At the r²SCAN+rVV10, for the best-conducting or the mean polarisation level, orthorhombic KAgAu (space group Pmma, #51) shows a lowest plasmon energy ħω_p (highest-conductivity or averaged polarization) of 5.36 eV.